[DFT-HSE06] Na2TiGeO5 (P4/nmm, tetragonal), Ga_Ge center, 1-in-4 replacement: computed widest gap near the Fermi level = 4.714 eV, computed gap between filled and empty levels = 0.300 eV, net spin moment of the cell = 1 μB, largest spin moment on one atom = 0.183 μB
[DFT-r2SCAN] TaMo3 (C2/m, monoclinic), (100) surface plane, film thickness 6.3 Å: work function = 3.91 eV
[DFT-r2SCAN] Pt2CuAl3 (P-4m2): lattice constant a = 4.158 Å, lattice constant c = 11.63 Å
[DFT-PBEsol] Y2LuScO6 (P-6m2, hexagonal), (11-20) surface plane, film thickness 3.6 Å: ionization potential = 5.37 eV
[r2SCAN+D3(BJ)-ATM] Rh2Ga2Ge (P-3m1, trigonal): density of states within about 0.2 eV of the Fermi level = 0.451 states/eV per atom
[DFT-HSE06] Cd2OS (P3m1) (remark: doubtful): computed widest gap near the Fermi level = 0.504 eV
[DFT-HSE06] Sc5S2 (C2/c), (001) surface, 9.3 Å film: work function = 3.38 eV
[optB88-vdW] MgIr2In (Fm-3m, cubic), (110) surface plane, film thickness 8.9 Å (remark: doubtful: it includes the strain energy of another functional's geometry): surface energy = 1.87 J/m2